First-principles data

Mo2RhCo in P4/mmm by MACE-MPA-0 (machine-learned potential) => GH 126.9 GPa, Young's modulus (Voigt–Reuss–Hill average) 329.5 GPa, elastic tensor component C11 382.7 GPa, elastic tensor component C12 239.8 GPa, elastic tensor component C13 191.7 GPa, elastic tensor component C33 434.0 GPa
CoPt3Al12 in P4/mmm by EAM (force field) => GH 48.51 GPa, Young's modulus (Voigt–Reuss–Hill average) 129.9 GPa, elastic tensor component C11 182.9 GPa, elastic tensor component C12 112.0 GPa, elastic tensor component C13 110.4 GPa, elastic tensor component C33 178.1 GPa
cubic ZnCu4In in F-43m by PET-OMat-S (machine-learned potential) => GH 37.13 GPa, Young's modulus (Voigt–Reuss–Hill average) 99.45 GPa, elastic tensor component C11 142.6 GPa, elastic tensor component C12 83.36 GPa, elastic tensor component C44 43.21 GPa, Voigt-Reuss-Hill Poisson ratio ν_VRH 0.339
PtSTe in F-43m by SevenNet-0 (machine-learned potential) => GH 3.38 GPa, Young's modulus (Voigt–Reuss–Hill average) 9.69 GPa, elastic tensor component C11 24.73 GPa, elastic tensor component C12 23.57 GPa, elastic tensor component C44 8.68 GPa, Voigt-Reuss-Hill Poisson ratio ν_VRH 0.433
tetragonal SrPtCuGa2 in P4/nmm by PET-MAD-S 1.6 (machine-learned potential) => GH 21.99 GPa, Young's modulus (Voigt–Reuss–Hill average) 60.65 GPa, elastic tensor component C11 131.6 GPa, elastic tensor component C12 44.66 GPa, elastic tensor component C13 71.19 GPa, elastic tensor component C33 115.5 GPa
SrLuF5 in C2/c by PET-MAD-S 1.6 (machine-learned potential) => GH 31.86 GPa, Young's modulus (Voigt–Reuss–Hill average) 85.05 GPa, Voigt-Reuss-Hill Poisson ratio ν_VRH 0.335, isotropic aggregate VP 4.461 km s⁻¹, transverse elastic wave velocity in the polycrystal 2.224 km s⁻¹, Debye temperature ΘD from the average sound velocity 314.6 K
orthorhombic BaBiCuSe3 in Cmcm by MACE-MPA-0 (machine-learned potential) => GH 13.49 GPa, Young's modulus (Voigt–Reuss–Hill average) 36.23 GPa, Voigt-Reuss-Hill Poisson ratio ν_VRH 0.343, isotropic aggregate VP 2.952 km s⁻¹, transverse elastic wave velocity in the polycrystal 1.442 km s⁻¹, Debye temperature ΘD from the average sound velocity 159.6 K
rhombohedral Fe6InSi in R-3m by SevenNet-l3i5 (machine-learned potential) => GH 31.72 GPa, Young's modulus (Voigt–Reuss–Hill average) 89.26 GPa, elastic tensor component C11 264.0 GPa, elastic tensor component C12 124.8 GPa, elastic tensor component C13 102.5 GPa, elastic tensor component C33 255.4 GPa
TlPtAsO6 in P312 by MACE-MPA-0 (machine-learned potential) => GH 45.92 GPa, Young's modulus (Voigt–Reuss–Hill average) 119.7 GPa, elastic tensor component C11 236.9 GPa, elastic tensor component C12 106.3 GPa, elastic tensor component C13 55.24 GPa, elastic tensor component C33 105.2 GPa
rhombohedral CoPd2Cu4 in R3m by EAM (force field) => GH 38.93 GPa, Young's modulus (Voigt–Reuss–Hill average) 107.2 GPa, elastic tensor component C11 211.0 GPa, elastic tensor component C12 115.5 GPa, elastic tensor component C13 101.1 GPa, elastic tensor component C33 245.1 GPa
tetragonal KLaSn2O6 in P4/mmm by DFT-r2SCAN => GH 95.15 GPa, Young's modulus (Voigt–Reuss–Hill average) 240.3 GPa, elastic tensor component C11 311.4 GPa, elastic tensor component C12 85.04 GPa, elastic tensor component C13 101.2 GPa
cubic CaB6 (calcium boride) in Pm-3m by PET-OMat-S (machine-learned potential) => GH 79.67 GPa, Young's modulus (Voigt–Reuss–Hill average) 199.4 GPa, elastic tensor component C11 402.8 GPa, elastic tensor component C12 -0.51 GPa, elastic tensor component C44 37.79 GPa, Voigt-Reuss-Hill Poisson ratio ν_VRH 0.252; vs experiment: Young's modulus 451 GPa (298 K)
monoclinic VO2 (vanadium(IV) oxide) in C2/m, fixed MnO2 cell by MACE-MPA-0 (machine-learned potential) => GH 35.63 GPa, Young's modulus (Voigt–Reuss–Hill average) 100.0 GPa, Voigt-Reuss-Hill Poisson ratio ν_VRH 0.404, isotropic aggregate VP 7.074 km s⁻¹, transverse elastic wave velocity in the polycrystal 2.843 km s⁻¹, Debye temperature ΘD from the average sound velocity 439.0 K; vs experiment: unstrained VO2 (P21/c): Debye temperature 750 K
K5CuO2Te in P4/mmm by MACE-MPA-0 (machine-learned potential) => GH 8.84 GPa, Young's modulus (Voigt–Reuss–Hill average) 23.52 GPa, elastic tensor component C11 39.72 GPa, elastic tensor component C12 10.04 GPa, elastic tensor component C13 15.49 GPa, elastic tensor component C33 48.62 GPa
Fe3SnSe2 in P63/mmc by rVV10 => GH 19.96 GPa, Young's modulus (Voigt–Reuss–Hill average) 53.18 GPa, elastic tensor component C11 139.8 GPa, elastic tensor component C12 98.06 GPa, elastic tensor component C13 13.59 GPa, elastic tensor component C33 50.48 GPa
hexagonal Hf2Co3Ge in P6_3/mmc by SevenNet-0 (machine-learned potential) => GH 57.66 GPa, Young's modulus (Voigt–Reuss–Hill average) 157.0 GPa, elastic tensor component C11 262.6 GPa, elastic tensor component C12 134.2 GPa, elastic tensor component C13 149.2 GPa, elastic tensor component C33 324.8 GPa